r²SCAN gives a nearest-neighbor V_Si–V_Si pair in 4H-CSi in P6_3mc (kk configuration on Si sites, total magnetic moment 2 μ_B for q = 0 and 3 μ_B for q = -1) (remark: the same atoms are lower as another defect; the spin is unsure; may be a broken-symmetry spin state; such barriers missed their lab check, and real ones can be far lower) a Marcus capture barrier (hole capture at charge -1) of 0.74 eV. DD-r²SCAN predicts that Cr_Ga in monoclinic Ga2O3 (6-fold O-coordinated Ga site, mean distance 2.00 Å, total magnetic moment 1 μB for q = +2 and 2 μB for q = +1, metastable configuration for q = +2) (remark: may be a broken-symmetry spin state; the carrier changes its orbital on the way; such barriers missed their lab check, and real ones can be far lower) has a Marcus capture barrier (electron capture at charge +2) of 2.34 eV. HISS gives a nearest-neighbor Se_Si–Se_Si pair in diamond cubic Si (net magnetization 1 μB (q = +1), 0 μB (q = 0)) (remark: depends on the cell's size; such barriers missed their lab check, and real ones can be far lower) a Marcus capture barrier (electron capture at charge +1) of 0.23 eV. HISS predicts that P_Hf in m-HfO2 (total magnetization (μB): 0 for q = +1, 1 for q = 0, metastable minimum for q = +1) (remark: one charge is never the lowest (negative U); the carrier changes its orbital on the way; one vibration describes it poorly; from an extrapolated curve; such barriers missed their lab check, and real ones can be far lower) has a Marcus capture barrier (electron capture at charge +1) of 0.05 eV.